First-principles data

## KNpTaO6 in Imma
r2SCAN+U results
ΔE_f: -2.91 eV per atom

## CaY2Te3 in P-3m1
r2SCAN+rVV10 results
ΔE_f: -1.68 eV per atom